tetragonal Ba2H2AtCl [P4mm] by SCAN+rVV10 (remark: doubtful: the cell and its end members may not have kept one structure) -> E_mix (ref. BaHAt and BaHCl, both P4/nmm) 32.95 meV atom⁻¹